First-principles data

| Crystal | Space group | Method | Remark | net magnetic moment μ [μ_B/atom] |
|---|---|---|---|---|
| SrAl2O4 | P21 | r2SCAN | - | 0.00 |
| GaPt₂U | Pnma | r2SCAN | the magnetic order is undecided | 0.62 |
| CaSi₁₆Y₁₅ | Cmm2 | r2SCAN | - | 0.00 |
| Ge₂ZnZr | P4/nmm | r2SCAN | - | 0.00 |
| TiSn24Ge7O40 | P1 | HSEsol | - | 0.00 |
| α-BiNbO₄ | - | r2SCAN+rVV10 | - | 0.00 |
| Mg9Ge5 | P63/m | r2SCAN | - | 0.00 |
| MAX-phase InNZr₂ | - | PBEsol | - | 0.00 |
| Co₃GePb₅ | C2/m | r2SCAN | - | 0.23 |
| AsIn₃O₇ | P2₁/m | r2SCAN | - | 0.00 |
| O₃₂PbZr₁₅ | P1 | r2SCAN0 | - | 0.00 |
| Ga₃Zn | Pm3̄m | r2SCAN | - | 0.00 |
| Ga₇Li₂ | R3m | r2SCAN | - | 0.00 |
| CoO₅₆P₁₆W₇ | P1̄ | r2SCAN+U | the magnetic order is undecided | 0.19 |
| orthorhombic antiperovskite Ca₃GeO | Pnma | r2SCAN+rVV10 | - | 0.00 |
| FeZn6 | C2/m | r2SCAN | - | 0.32 |
| B₆Nb₂Ti₃ | Cmmm | PBEsol | - | 0.00 |
| SrMg4Fe3P16O48 | P-1 | r2SCAN+U | the magnetic order is undecided | 0.06 |
| hexagonal SeZn | - | r2SCAN+rVV10 | - | 0.00 |
| Ag₈F₂₈Ga₄Mg₃Ta | P1 | r2SCAN | the magnetic order is undecided | 0.02 |
| N₉OSi₅Y₃ | Pbcm | r2SCAN | - | 0.00 |
| Y2Ir3Si5 | Ibam | LDA | - | 0.00 |
| MgO₂V | I4₁/amd | r2SCAN+U | - | 0.00 |
| In₁₆MnTi₄₇ | Cm | r2SCAN | the magnetic order is undecided | 0.03 |